Computed values

Formula	System	Theory	Remark	Result
H-terminated Si(100)-(2×1) with 6.8 H per nm² replaced by Cl	one impact of a neutral 25 eV Ar atom, incidence along the surface normal, impact parameter 1.95 Å with respect to Cl at height 1.9 Å and 1.23 Å with respect to Si at depth 2.5 Å, surface temperature 0 K, depth counted downward from the top host atom	r2SCAN molecular dynamics	one trajectory, not a mean	projectile depth at 39.2 fs -1.20 Å; projectile depth at 45.9 fs -0.57 Å; projectile depth at 66.5 fs 1.03 Å; projectile depth at 118.3 fs 1.43 Å; projectile depth at 328.3 fs 0.51 Å; projectile depth at 487.3 fs -1.73 Å
adsorbate-free Ru(0001)	one impact of a neutral 25 eV Ar atom, normal incidence, impact parameters 1.49 and 1.54 Å to two top-layer Ru atoms, slab at 0 K, depth measured from the topmost host atom, positive inward	r2SCAN molecular dynamics	one trajectory, not a mean	projectile depth at 1.2 fs -3.82 Å; projectile depth at 7.1 fs -3.17 Å; projectile depth at 13 fs -2.52 Å; projectile depth at 19 fs -1.87 Å; projectile depth at 25.4 fs -1.23 Å; projectile depth at 31.9 fs -0.74 Å